formula; case; theory; mean length of its Cu-Cu bonds to the surface (before the kick) [Å]; Bader effective charge of the struck copper atom before momentum transfer [e]; mean Bader charge ⟨q_Cu⟩ of its bonding partners before the recoil [e]
bare Cu(100) surface; recoil ejection of Cu from the surface, kick along the outward normal to the Cu atom, which has 8 Cu-Cu bonds to the surface and is outermost, 1.01 nm² cell at 0 K; r²SCAN; 2.50; -0.02; 0.00